DFT results

Crystal, Case, Method, Remark, Result
amorphous Ga-Zn-O with Ga:Zn = 2:1, "Ga atom (bonded to 4 O at 1.76 to 1.87 Å), defect-free, quenched sample 1", HSE06 on r2SCAN geometries, "such values missed their lab check; a learned potential made the glass; the sign means little, as η is near 1", ⁷¹Ga quadrupole coupling constant (C_Q) -20.4 MHz
am-InGaZnO4, "Ga atom (bonded to 4 O; 1.70 Å from the defect) at an O vacancy (charge 0; the missing O was bonded to 2 Ga and 1 Zn; nearest metals Ga at 1.6 Å, Zn at 1.6 Å, Ga at 1.7 Å, Zn at 3.1 Å and In at 3.3 Å)", r2SCAN, "such values missed their lab check; a learned potential made the glass; the sign means little, as η is near 1", ⁷¹Ga quadrupole coupling constant (C_Q) -17.1 MHz; η (EFG) 0.98
amorphous In-Ga-O with In:Ga = 3:1, "Ga atom (bonded to 5 O at 1.82 to 2.06 Å), defect-free, quenched sample 2", r2SCAN, such values missed their lab check; a learned potential made the glass, ⁷¹Ga quadrupole coupling constant (C_Q) -17.5 MHz; η (EFG) 0.50
"amorphous mixed oxide of indium, gallium and zinc in the atomic proportions 2:1:1", "Ga atom (bonded to 4 O at 1.82 to 1.87 Å), defect-free, quenched sample 2", HSE06 on r2SCAN geometries, such values missed their lab check; a learned potential made the glass, ⁷¹Ga quadrupole coupling constant (C_Q) -12.4 MHz
amorphous Ga-Zn-O with Ga:Zn = 1:1, "Ga atom (bonded to 5 O; 3.35 Å from the defect) at an O vacancy holding one H (charge +1; as H on metal; the missing O was bonded to 2 Ga and 2 Zn; nearest metals Zn at 1.8 Å, Zn at 2.0 Å, Ga at 2.5 Å, Zn at 3.0 Å and Ga at 3.0 Å)", r2SCAN, such values missed their lab check; a learned potential made the glass, ⁷¹Ga quadrupole coupling constant (C_Q) -25.7 MHz; η (EFG) 0.24
"amorphous mixed oxide of indium, gallium and zinc in the atomic proportions 1:4:1", "Ga atom (bonded to 5 O; 3.99 Å from the defect) at interstitial H (charge +1; as a hydroxyl; nearest metals Ga at 2.3 Å, Zn at 2.5 Å, Ga at 2.5 Å, Ga at 2.5 Å and Zn at 2.8 Å)", LAK on r2SCAN geometries, such values missed their lab check; a learned potential made the glass, ⁷¹Ga quadrupole coupling constant (C_Q) -17.0 MHz
"amorphous mixed oxide of indium, gallium and zinc in the atomic proportions 1:2:1", "Ga atom (bonded to 4 O; 3.56 Å from the defect) at interstitial H (charge -1; as a hydroxyl; nearest metals Ga at 2.5 Å, Ga at 2.6 Å, Ga at 2.9 Å, Ga at 3.0 Å and Zn at 3.2 Å)", LAK on r2SCAN geometries, "such values missed their lab check; a learned potential made the glass; metals trap two of the electrons, and in HSE06 such forms are almost never as stable as charge +1", ⁷¹Ga quadrupole coupling constant (C_Q) 14.2 MHz
"amorphous mixed oxide of indium, gallium and zinc in the atomic proportions 2:2:1", "Ga atom (bonded to 4 O; 4.00 Å from the defect) at interstitial H (charge +1; as a hydroxyl; nearest metals Ga at 2.3 Å, Ga at 2.5 Å, Zn at 2.6 Å, In at 2.7 Å and Zn at 3.2 Å)", LAK on r2SCAN geometries, such values missed their lab check; a learned potential made the glass, ⁷¹Ga quadrupole coupling constant (C_Q) -10.9 MHz
amorphous Ga-Zn-O with Ga:Zn = 1:5, "Ga atom (bonded to 4 O; 3.57 Å from the defect) at interstitial H (charge -1; as a hydroxyl; nearest metals Zn at 2.5 Å, Zn at 2.6 Å, Zn at 2.7 Å, Zn at 3.0 Å and Zn at 3.0 Å)", r2SCAN, "such values missed their lab check; a learned potential made the glass; it may ionize in a larger cell; metals trap two of the electrons, and in HSE06 such forms are almost never as stable as charge +1", ⁷¹Ga quadrupole coupling constant (C_Q) -12.0 MHz; η (EFG) 0.20
amorphous In-Ga-O with In:Ga = 1:5, "Ga atom (bonded to 4 O; 3.39 Å from the defect) at an O vacancy holding one H (charge -1; as H on metal; the missing O was bonded to 1 In and 2 Ga; nearest metals Ga at 1.9 Å, In at 2.0 Å, Ga at 2.4 Å, Ga at 3.4 Å and Ga at 3.6 Å)", r2SCAN, "such values missed their lab check; a learned potential made the glass; metals trap two of the electrons, and in HSE06 such forms are almost never as stable as charge +1", ⁷¹Ga quadrupole coupling constant (C_Q) 19.0 MHz; η (EFG) 0.16
"amorphous mixed oxide of indium, gallium and zinc in the atomic proportions 1:1:2", "Ga atom (bonded to 5 O at 1.84 to 2.29 Å), defect-free, quenched sample 1", r2SCAN, such values missed their lab check; a learned potential made the glass, ⁷¹Ga quadrupole coupling constant (C_Q) 23.0 MHz; η (EFG) 0.50
amorphous Ga2O3, "Ga atom (bonded to 5 O; 3.86 Å from the defect) at an O vacancy (charge 0; the missing O was bonded to 3 Ga; nearest metals Ga at 1.5 Å, Ga at 1.7 Å, Ga at 2.0 Å, Ga at 2.8 Å and Ga at 3.1 Å)", LAK on r2SCAN geometries, "such values missed their lab check; a learned potential made the glass; the sign means little, as η is near 1", ⁷¹Ga quadrupole coupling constant (C_Q) -14.0 MHz
"amorphous mixed oxide of indium, gallium and zinc in the atomic proportions 1:3:2", "Ga atom (bonded to 4 O; 3.37 Å from the defect) at interstitial H (charge -1; as a hydroxyl; nearest metals Zn at 2.4 Å, In at 2.7 Å, Ga at 2.7 Å, Zn at 2.7 Å and In at 2.8 Å)", LAK on r2SCAN geometries, "such values missed their lab check; a learned potential made the glass; metals trap two of the electrons, and in HSE06 such forms are almost never as stable as charge +1; includes a lasting rearrangement of the glass", ⁷¹Ga quadrupole coupling constant (C_Q) 20.2 MHz
"amorphous mixed oxide of indium, gallium and zinc in the atomic proportions 3:1:1", "Ga atom (bonded to 4 O; 2.91 Å from the defect) at interstitial H (charge -1; as a hydroxyl; nearest metals Ga at 2.3 Å, In at 2.5 Å, In at 2.5 Å, In at 2.8 Å and Ga at 2.9 Å)", r2SCAN, "such values missed their lab check; a learned potential made the glass; it may ionize in a larger cell; metals trap two of the electrons, and in HSE06 such forms are almost never as stable as charge +1; includes a lasting rearrangement of the glass; the sign means little, as η is near 1", ⁷¹Ga quadrupole coupling constant (C_Q) -15.3 MHz; η (EFG) 0.97
amorphous Ga-Zn-O with Ga:Zn = 5:1, "Ga atom (bonded to 4 O at 1.80 to 1.92 Å), defect-free, quenched sample 1", r2SCAN, such values missed their lab check; a learned potential made the glass, ⁷¹Ga quadrupole coupling constant (C_Q) 16.6 MHz; η (EFG) 0.66
"amorphous mixed oxide of indium, gallium and zinc in the atomic proportions 3:1:2", "Ga atom (bonded to 4 O; 2.50 Å from the defect) at interstitial H (charge -1; as a hydroxyl; nearest metals Ga at 2.5 Å, In at 2.8 Å, Zn at 2.8 Å, Zn at 3.2 Å and Ga at 3.3 Å)", HSE06 on r2SCAN geometries, "such values missed their lab check; a learned potential made the glass; it may ionize in a larger cell; metals trap two of the electrons, and in HSE06 such forms are almost never as stable as charge +1", ⁷¹Ga quadrupole coupling constant (C_Q) 26.2 MHz
amorphous In-Ga-O with In:Ga = 1:1, "Ga atom (bonded to 4 O; 3.04 Å from the defect) at an O vacancy (charge 0; the missing O was bonded to 2 In and 1 Ga; nearest metals In at 1.8 Å, In at 2.3 Å, Ga at 3.0 Å, Ga at 3.1 Å and Ga at 3.3 Å)", HSE06 on r2SCAN geometries, "such values missed their lab check; a learned potential made the glass; the sign means little, as η is near 1", ⁷¹Ga quadrupole coupling constant (C_Q) -13.0 MHz
amorphous In-Ga-O with In:Ga = 1:2, "Ga atom (bonded to 5 O; 3.61 Å from the defect) at an O vacancy (charge 0; the missing O was bonded to 1 In and 3 Ga; nearest metals In at 1.8 Å, Ga at 1.9 Å, Ga at 2.3 Å, Ga at 2.3 Å and Ga at 3.2 Å)", r2SCAN, such values missed their lab check; a learned potential made the glass, ⁷¹Ga quadrupole coupling constant (C_Q) -18.8 MHz; η (EFG) 0.19
amorphous Ga-Zn oxide (Ga:Zn = 1:2), "Ga atom (bonded to 4 O; 3.44 Å from the defect) at interstitial H (charge -1; as H on metal; nearest metals Zn at 1.6 Å, Zn at 1.7 Å, Zn at 2.9 Å, Ga at 3.0 Å and Zn at 3.2 Å)", LAK on r2SCAN geometries, such values missed their lab check; a learned potential made the glass; usually not the lowest form at this charge, ⁷¹Ga quadrupole coupling constant (C_Q) 15.9 MHz
"amorphous mixed oxide of indium, gallium and zinc in the atomic proportions 1:3:6", "Ga atom (bonded to 4 O; 3.29 Å from the defect) at an O vacancy (charge +2; the missing O was bonded to 1 In and 2 Zn; nearest metals In at 2.1 Å, Zn at 2.3 Å, Zn at 3.0 Å, Ga at 3.3 Å and Zn at 3.4 Å)", LAK on r2SCAN geometries, such values missed their lab check; a learned potential made the glass, ⁷¹Ga quadrupole coupling constant (C_Q) -13.8 MHz
"amorphous mixed oxide of indium, gallium and zinc in the atomic proportions 2:3:1", "Ga atom (neighbours O at 1.81, 1.87 and 1.87 Å; H at 1.60 Å; nearest metal Zn at 3.04 Å; 1.6 Å from the defect) at an O vacancy holding two H (charge +2; as one H on metal and a hydroxyl; the missing O was bonded to 2 In, 1 Ga and 1 Zn; nearest metals Ga at 1.8 Å, In at 2.2 Å, Zn at 2.5 Å, In at 2.5 Å and In at 3.6 Å)", r2SCAN, such values missed their lab check; a learned potential made the glass, ⁷¹Ga quadrupole coupling constant (C_Q) 14.2 MHz; η (EFG) 0.80
"amorphous mixed oxide of indium, gallium and zinc in the atomic proportions 3:2:1", "Ga atom (bonded to 5 O; 3.75 Å from the defect) at interstitial H (charge -1; as a hydroxyl; nearest metals Zn at 2.3 Å, In at 2.5 Å, Ga at 2.6 Å, In at 2.8 Å and In at 3.4 Å)", HSE06 on r2SCAN geometries, "such values missed their lab check; a learned potential made the glass; it may ionize in a larger cell; metals trap two of the electrons, and in HSE06 such forms are almost never as stable as charge +1; the sign means little, as η is near 1", ⁷¹Ga quadrupole coupling constant (C_Q) 10.0 MHz
amorphous In-Ga-O with In:Ga = 2:1, "Ga atom (bonded to 5 O at 1.88 to 2.02 Å), defect-free, quenched sample 2", r2SCAN with semicore states, "such values missed their lab check; a learned potential made the glass; the sign means little, as η is near 1", ⁷¹Ga quadrupole coupling constant (C_Q) 7.2 MHz